compound; symmetry; system; method; remark; result
Ba2O6PrSb; R-3; neutral Pr monovacancy, 40-atom cell; HISS; -; "calculated energy of the lowest unoccupied state relative to the highest occupied state 3.498 eV; total magnetic moment per cell 3 μ_B; largest local spin magnetic moment μ_spin 1.025 μ_B"
Cl6MnSnTl2 (11-20); R-3; 11.1 Å film; BEEF-vdW; "not the ground state; doubtful: it includes the strain energy of another functional's geometry"; surface energy per unit area 0.1 J/m2
Ce2In; P63/mmc; -; HSE03; -; calculated VBM–CBM gap 0.0 eV
1T-NbS2; P-3m1; Zn substituting for Nb, 1 in 9; rev-vdW-DF2; doubtful: it includes the strain energy of another functional's geometry; ΔE_sub 2.8 eV
GaNiPtSc (10-10); P63mc; 3.6 Å film; r2SCAN; -; WF 3.7 eV
C7Ge5HfSi; Cm; -; PET-OMAD-S (machine-learned potential); -; volume 12 Å^3/atom
InNbO3; -; neutral In monovacancy in a sheet, 30-atom cell; HSE06; -; ionisation energy 6.1 eV
Ca2Pd6Sb3 (10-10); P-62m; 6.6 Å film; PBEsol; -; electronic density of states near the Fermi level (within about 0.2 eV) 0.678 states/eV per atom
Pb3Hf2SnO9; P3m1; Au substituting for Pb (site 3 of 3), 1 in 9; optPBE-vdW; -; "calculated largest energy gap near the Fermi level 2.129 eV; calculated energy of the lowest unoccupied state relative to the highest occupied state 0.564 eV"
CaY2ZrP4; P2/m; Ti substituting for Zr, 1 in 4; PET-OMat-S (machine-learned potential); -; ΔE_sub 1.3 eV
PPd8Si2 (110); C2/m; 7.7 Å film; BLYP; doubtful: it includes the strain energy of another functional's geometry; surface energy per unit area 0.9 J/m2
Cd3O2S (010); Cc; 11.3 Å film; HSE06; -; calculated smallest direct gap 1.697 eV
rock-salt SY (001); -; 16.4 Å film; PET-OMat-S (machine-learned potential); -; surface energy per unit area 0.4 J/m2
AsBa2MgSb (100); Cmc21; 9.5 Å film; HSE06; -; "average nearest-neighbor distance ⟨dNN⟩ 2.932 Å; film thickness (nucleus to nucleus) 8.089 Å; shortest interatomic distance d_min 2.558 Å"
La4PtZn3; P4/mmm; -; HSE03; -; electronic density of states near the Fermi level (within about 0.4 eV) 0.755 states/eV per atom
Sc3TeSe; P21/m; (010) surface, 5.8 Å film; SevenNet-0 (machine-learned potential); doubtful: the cell's symmetry or starting geometry may have kept it from a lower structure; surface energy per unit area 0.8 J/m2